Simulation summary

low-density amorphous structure of InGaZnO4 at 5.24 grams per cubic centimetre, O atom (bonded to 2 Ga and 1 Zn; 3.35 Å from the defect) at an O vacancy holding one H (charge +1; as H on metal; the missing O was bonded to 2 In and 1 Zn; nearest metals In at 2.0 Å, In at 2.1 Å, Zn at 2.2 Å, Zn at 3.1 Å and Ga at 3.2 Å) by r2SCAN (remark: not checked against measurements; a learned potential made the glass; without the cell's charged background, about 0.2 eV higher per unit of positive charge; with the core hole its sign may differ) => O 1s binding energy shift without final-state effects, relative to the O average in the defect-free film 0.13 eV, change in the atom's initial-state O 1s binding energy on introducing the defect 0.11 eV